[r2SCAN meta-GGA] Au₄Ga (010) in Cmmm, #65, terminated by 2 Au, with Ga beneath: tensile surface stress averaged over directions = 1.8 N/m
[r2SCAN+rVV10] C₁₀H₁₈MnN₂O₈ (010) in P2₁/c, #14, terminated by 2 H (out of 3 H), with CH (out of CH₂O), H, HN, CH, HO (out of CH₂O), CO, H (out of 3 H) and CO₂ beneath: tensile surface stress averaged over directions = -0.1 N/m
[r2SCAN meta-GGA] Mg₅AgIn₄ (105) in P4/mmm, #123, Mg₅AgIn₄-terminated, with Mg₅AgIn₄ beneath: tensile surface stress averaged over directions = 1.4 N/m
[r2SCAN meta-GGA] AlZr₄N₃ (101̄0) in P6₃/mmc, #194, terminated by Al (out of AlZr₂N₂), with 2 Zr (out of Zr₄N₂), 2 N (out of AlZr₂N₂), AlZr₂ (out of AlZr₂N₂), Zr₂N₂ (out of Zr₄N₂), Zr₂N₂ (out of AlZr₂N₂) and AlZr₂N₂ beneath: tensile surface stress averaged over directions = 1.8 N/m